Calculated properties

Q: What does r²SCAN+rVV10 give for the etch step (*O)Si(OH)3 + H2O(g) → *OH + Si(OH)4(g) (H2O breaking the last Si-O back bond; once the site has reacted with 2 H2O) on α-cristobalite SiO2(101) with 4.9 single silanols per nm² (1.63 nm² cell) (remark: not checked against measurements)?
A: The energy change on adsorption of the intact reactant (negative if bound) is -0.80 eV, the energy of the separated products relative to the separated reactants is 0.79 eV, the ΔE_rxn (separated reactants → separated products, best site found) is 0.68 eV, the ΔE (separated reactants → adsorbed products) is -0.36 eV and the E_des of the gaseous product is 1.16 eV.

Q: What does RPBE//r²SCAN+rVV10 give for the reaction SiH3CH3(g) → SiH2CH3* + H* (dissociative adsorption) at the two atoms of one dimer (bare Si and bare Si) on clean Si(001)-2×1 treated in a periodic cell of four dimers (1.18 nm² surface cell) (remark: not checked against measurements)?
A: The energy of adsorption before reaction, with negative values for bound states is 0.08 eV and the reaction energy ΔE, separated reactants → product is -1.66 eV.